DFT results

Crystal; Symmetry; Case; Method; O vacancy migration barrier for 3D diffusion (machine-learning potential) [eV]
ordered Mg0.5Cd0.5O; I-42d; ion: O, by: vacancy, directions: 3; a learned potential (on structures that it relaxed and DFT didn't); 1.11
LaYAl2O6; Pmn21; ion: O, by: vacancy, directions: 3; a learned potential (on structures that it relaxed and DFT didn't); 0.74